SiF$_{2}$CH$_{3}$ adsorbed on the Si-terminated (112) surface of tetragonal WSi$_{2}$ by rev-vdW-DF2 (remark: this method missed its lab check) => energy of formation from CH$_{4}$(g), SiH$_{4}$(g), HF(g) and H$_{2}$(g) -3.23 eV